Crystal; System; Theory; Remark; E_B (bound if positive) relative to 2 separate interstitial H atoms at 5.0 Å in a-SiO2, for E_F = E_VBM(a-InGaZnO4) [eV]
an O vacancy with added 2 H near the interface of amorphous SiO2 on amorphous InGaZnO4 (model 2); 1.8 Å into the amorphous SiO2 from interface 2; r2SCAN; "one site in one model; the passivant doesn't stay bonded at the defect; its depth differs with its charge; not checked against measurements"; 0.46